Computed values

Ca6PdAg [I4/mmm] by r²SCAN → nearest neighbours (Ca–Ag) 3.13 Å, nearest neighbours (Ca–Pd) 3.13 Å, nearest neighbours (Ca–Ca) 3.49 Å
orthorhombic Sr3AlSb3 [#64] by r2SCAN+rVV10 → nearest neighbours (Al–Sb) 2.68 Å, nearest neighbours (Sr–Al) 3.29 Å, nearest neighbours (Sr–Sb) 3.33 Å
BaAu5 [P6/mmm] by r²SCAN → nearest neighbours (Au–Au) 2.82 Å, nearest neighbours (Ba–Au) 3.37 Å
triclinic Mg2SnBi [#1] by r2SCAN+rVV10 → nearest neighbours (Mg–Bi) 2.87 Å, nearest neighbours (Mg–Sn) 2.89 Å
monoclinic Li2Mn2Cl7 [#12] by r2SCAN+U+rVV10 → nearest neighbours (Mn–Cl) 2.33 Å, nearest neighbours (Li–Cl) 2.48 Å
Y2SnSe [I41/amd] by r2SCAN+rVV10 → nearest neighbours (Y–Se) 2.95 Å, nearest neighbours (Y–Sn) 3.00 Å
PuScSn6 [P4/mmm] by r²SCAN → nearest neighbours (Sc–Sn) 3.21 Å, nearest neighbours (Sn–Sn) 3.21 Å, nearest neighbours (Pu–Sn) 3.31 Å
Na3Tl3ZnBr8 [R-3m] by r2SCAN+rVV10 → nearest neighbours (Zn–Br) 2.66 Å, nearest neighbours (Na–Br) 2.92 Å, nearest neighbours (Tl–Br) 3.27 Å
monoclinic Pd7Al3 [#12] by r²SCAN → nearest neighbours (Pd–Al) 2.53 Å
TaV2Mo6 [P-1] by r²SCAN → nearest neighbours (V–V) 2.62 Å, nearest neighbours (V–Mo) 2.64 Å, nearest neighbours (Mo–Mo) 2.69 Å, nearest neighbours (Ta–Mo) 2.71 Å
orthorhombic Y5Ni2Au2 [#64] by r²SCAN → nearest neighbours (Ni–Ni) 2.30 Å, nearest neighbours (Y–Au) 2.94 Å, nearest neighbours (Y–Ni) 2.94 Å
rhombohedral RbTl(BF4)2 [#166] by r²SCAN → nearest neighbours (B–F) 1.40 Å, nearest neighbours (Rb–F) 2.88 Å, nearest neighbours (Tl–F) 3.08 Å
tetragonal Y2Cu3GaAl4 [#115] by r²SCAN → nearest neighbours (Cu–Al) 2.35 Å, nearest neighbours (Ga–Al) 2.52 Å, nearest neighbours (Y–Al) 3.13 Å
triclinic Co9FeO20 [#2] by r2SCAN+U+rVV10 → nearest neighbours (Co–O) 1.84 Å, nearest neighbours (Fe–O) 1.86 Å
triclinic Pu2HCl8 [#2] by r2SCAN+U → nearest neighbours (H–Cl) 1.55 Å, nearest neighbours (Pu–Cl) 2.69 Å
monoclinic Cs2Pt3O8 [#12] by r²SCAN → nearest neighbours (Pt–O) 1.97 Å, nearest neighbours (Cs–O) 2.86 Å
Sr4Ge3Si [Pmm2] by r²SCAN → nearest neighbours (Ge–Si) 2.57 Å, nearest neighbours (Ge–Ge) 2.62 Å, nearest neighbours (Sr–Ge) 3.27 Å, nearest neighbours (Sr–Si) 3.29 Å
monoclinic Cs3SmU2S6 [#12] by r2SCAN+rVV10 → nearest neighbours (Sm–S) 2.83 Å, nearest neighbours (U–S) 2.83 Å, nearest neighbours (Cs–S) 3.48 Å
triclinic Cs2Li2CoO4 [#2] by r2SCAN+U → nearest neighbours (Co–O) 1.76 Å, nearest neighbours (Li–O) 1.91 Å, nearest neighbours (Cs–O) 2.90 Å
orthorhombic Sr6Ga2Bi [#71] by r²SCAN → nearest neighbours (Ga–Ga) 2.54 Å, nearest neighbours (Sr–Ga) 3.24 Å, nearest neighbours (Sr–Bi) 3.53 Å
monoclinic AgZr(BO3)2 [#15] by r²SCAN → nearest neighbours (B–O) 1.35 Å, nearest neighbours (Zr–O) 2.05 Å, nearest neighbours (Ag–O) 2.15 Å
orthorhombic Mg3Zr2Ti2 [#65] by r²SCAN → nearest neighbours (Zr–Ti) 2.97 Å, nearest neighbours (Mg–Mg) 2.98 Å
tetragonal Sc5GaGe2 [#140] by r²SCAN → nearest neighbours (Sc–Ge) 2.73 Å, nearest neighbours (Sc–Ga) 3.01 Å
tetragonal Zr2FeIr2CuAl2 [#115] by r²SCAN → nearest neighbours (Fe–Al) 2.70 Å, nearest neighbours (Ir–Al) 2.70 Å, nearest neighbours (Zr–Fe) 2.71 Å, nearest neighbours (Zr–Ir) 2.71 Å, nearest neighbours (Zr–Cu) 2.72 Å
tetragonal Ca2Pt3GaSi4 [#115] by r²SCAN → nearest neighbours (Pt–Si) 2.39 Å, nearest neighbours (Ga–Si) 2.53 Å, nearest neighbours (Ca–Si) 3.14 Å
orthorhombic Ag7S2BrCl2 [#44] by r²SCAN → nearest neighbours (Ag–S) 2.47 Å, nearest neighbours (Ag–Cl) 2.61 Å, nearest neighbours (Ag–Br) 2.88 Å
Ti3CAs [Cmcm] by r²SCAN → nearest neighbours (Ti–C) 2.11 Å, nearest neighbours (Ti–As) 2.57 Å
ScCuGe2 [Cmcm] by r²SCAN → nearest neighbours (Cu–Ge) 2.27 Å, nearest neighbours (Sc–Ge) 2.97 Å
cubic ScCoCuIn [#216] by r²SCAN → nearest neighbours (Co–In) 2.75 Å, nearest neighbours (Sc–Co) 2.75 Å, nearest neighbours (Sc–Cu) 2.75 Å
tetragonal TaFeRh6 [#123] by r²SCAN → nearest neighbours (Rh–Rh) 2.68 Å, nearest neighbours (Fe–Rh) 2.69 Å, nearest neighbours (Ta–Rh) 2.71 Å
RbAc2PaS6 [R3] by r2SCAN+rVV10 → nearest neighbours (Pa–S) 2.65 Å, nearest neighbours (Ac–S) 2.91 Å, nearest neighbours (Rb–S) 3.16 Å
triclinic C18H11O7PRe2 [#2] by r2SCAN+rVV10 → nearest neighbours (H–C) 1.08 Å, nearest neighbours (C–O) 1.15 Å, nearest neighbours (C–C) 1.39 Å, nearest neighbours (C–P) 1.79 Å, nearest neighbours (Re–C) 1.91 Å